Simulation summary

With PBEsol on r²SCAN+rVV10 geometries, we obtain for a T-phase (P42/nmc) HfO2 (110) film with 8 layers of metal ions and vacuum on both sides (indexed with a = 3.6 Å, b = 3.6 Å, c = 5.2 Å, slab cell relaxed in plane, per-area values normalized to the as-cut area, no adsorbates) (remark: not checked against measurements) a surface formation energy (mean of both faces) of 1.72 J/m2, an energy with respect to the bulk monoclinic (P21/c) phase of 483.4 meV per cation, an E_rel of the parent crystal (reference: bulk monoclinic P21/c) of 134.8 meV per cation and an abs. face-to-face vacuum-level offset of 0.01 eV.

Calculations on an M-phase (P21/c) ZrO2 (010) film with 6 layers of metal ions and vacuum on both sides (under +1.5% biaxial strain, clean surfaces) with LDA on r²SCAN+rVV10 geometries (remark: not checked against measurements) yield a surface formation energy (mean of both faces, relative to the equally strained crystal) of 1.68 J/m2, an energy with respect to strain-free monoclinic bulk (P21/c) of 505.7 meV per cation, a ΔE_bulk of the parent crystal at the same strain vs. the strain-free m-phase (P21/c) of 24.7 meV per cation and an abs. face-to-face vacuum-level offset of 0.00 eV.